First-principles data

formula; space group; system; functional; remark; result
c-BN; -; Co(B), charge +1, spin 1/2, about Cs symmetry, nucleus: N with 4 B at 1.54 to 1.57 Å, 3.97 Å from the atom with the most spin; DD-PBE0 on HSE06 geometries; -; "¹⁴N isotropic hyperfine coupling constant 4.22 MHz; dipolar hyperfine coupling T of ¹⁴N (A∥ = A_iso + 2T) 0.93 MHz; quadrupolar coupling constant C_Q for nitrogen-14 -0.29 MHz; atomic spin population (Voronoi partitioning) 0.014 electrons"
wurtzite AlN; P63mc; Mg on Al's site next to Sc on Al's site, charge 0, spin 1/2, about Cs symmetry, nucleus: N with 2 Al at 1.84 Å, 1 Mg at 1.99 Å and 1 Sc at 2.05 Å, 3.22 Å from the atom with the most spin; DD-PBE0 on HSE06 geometries; -; "¹⁴N isotropic hyperfine coupling constant 3.02 MHz; dipolar hyperfine coupling T of ¹⁴N (A∥ = A_iso + 2T) 4.07 MHz; quadrupolar coupling constant C_Q for nitrogen-14 -0.60 MHz; atomic spin population (Voronoi partitioning) 0.078 electrons"
alpha-GaN; -; V(Ga)-Mn(Ga) associate, charge +2, spin 5/2, about Cs symmetry, nucleus: N with 3 Ga at 1.93 Å, 3.89 Å from the atom with the most spin, mean of 2 alike; r2SCAN on HSE06 geometries; "a state with opposed spins is lower; the ground state is unsure; in a test radical the isotropic part was over 25% off the all-electron value"; "¹⁴N isotropic hyperfine coupling constant 12.1 MHz; dipolar hyperfine coupling T of ¹⁴N (A∥ = A_iso + 2T) 7.73 MHz"
beta-Si3N4; -; Hg(Si), charge -1, spin 1/2, about Cs symmetry, nucleus: N with 3 Si at 1.73 to 1.74 Å, 2.58 Å from the atom with the most spin; r2SCAN on HSE06 geometries; in a test radical the isotropic part was over 25% off the all-electron value; "¹⁴N isotropic hyperfine coupling constant 10.4 MHz; dipolar hyperfine coupling T of ¹⁴N (A∥ = A_iso + 2T) 4.48 MHz"